Simulation summary

| Formula | Symmetry | Method | Result |
|---|---|---|---|
| tetragonal CuRh₂Sn | P4/mmm | DFT-r2SCAN | interband ε2 (3 eV) 13; interband ε2 (5 eV) 6.6 |
| Y4AuSe3 | Cmmm | DFT-r2SCAN | interband ε2 (3 eV) 4.9; interband ε2 (5 eV) 6.7 |
| Nb2Pd9Au | P4/mmm | DFT-r2SCAN | interband ε2 (0.5 eV) 25; interband ε2 (0.75 eV) 40; interband ε2 (1 eV) 43; interband ε2 (1.25 eV) 40; interband ε2 (1.5 eV) 50; interband ε2 (2 eV) 39 |
| tetragonal GeLaPdSi₂ | I4mm | DFT-r2SCAN | interband ε2 (3 eV) 19; interband ε2 (5 eV) 7.0 |
| tetragonal HfPd₅Sb | P4/mmm | DFT-r2SCAN | interband ε2 (3 eV) 16; interband ε2 (5 eV) 7.8 |
| tetragonal In₉MgY₂ | P4/mmm | DFT-r2SCAN | interband ε2 (0.5 eV) 116; interband ε2 (0.75 eV) 71; interband ε2 (1 eV) 56; interband ε2 (1.25 eV) 50; interband ε2 (1.5 eV) 47; interband ε2 (2 eV) 23 |
| monoclinic AuBa₂GaZn₆ | C2/m | DFT-r2SCAN | interband ε2 (3 eV) 12; interband ε2 (5 eV) 4.0 |
| cubic NbV₂ | Fd-3m | DFT-r2SCAN | interband ε2 (3 eV) 18; interband ε2 (5 eV) 12 |
| C14 Laves phase KAu2 | P63/mmc | DFT-r2SCAN | interband ε2 (0.5 eV) 37; interband ε2 (0.75 eV) 10; interband ε2 (1 eV) 5.7; interband ε2 (1.25 eV) 6.9; interband ε2 (1.5 eV) 12; interband ε2 (2 eV) 6.0 |
| Ba3Ga2 | C2/c | DFT-r2SCAN | interband ε2 (3 eV) 8.5; interband ε2 (5 eV) 4.4 |
| rhombohedral F₆GaSr | R-3m | DFT-r2SCAN | interband ε2 (3 eV) 0.09; interband ε2 (5 eV) 0.01 |
| orthorhombic In₂Mg₇Ni₂ | Immm | DFT-r2SCAN | interband ε2 (3 eV) 12; interband ε2 (5 eV) 2.6 |
| Y2AlSiC | P21/m | DFT-r2SCAN | interband ε2 (0.5 eV) 18; interband ε2 (0.75 eV) 16; interband ε2 (1 eV) 12; interband ε2 (1.25 eV) 11; interband ε2 (1.5 eV) 13; interband ε2 (2 eV) 15 |
| rhombohedral P₃STh₄ | R-3m | DFT-r2SCAN | interband ε2 (0.5 eV) 39; interband ε2 (0.75 eV) 30; interband ε2 (1 eV) 12; interband ε2 (1.25 eV) 6.0; interband ε2 (1.5 eV) 4.0; interband ε2 (2 eV) 3.3 |
| LaMgInBi3 | P21/m | r²SCAN+rVV10 | interband ε2 (3 eV) 19; interband ε2 (5 eV) 6.9 |
| monoclinic Au₆Hf₂Zn | C2/m | DFT-r2SCAN | interband ε2 (3 eV) 15; interband ε2 (5 eV) 9.4 |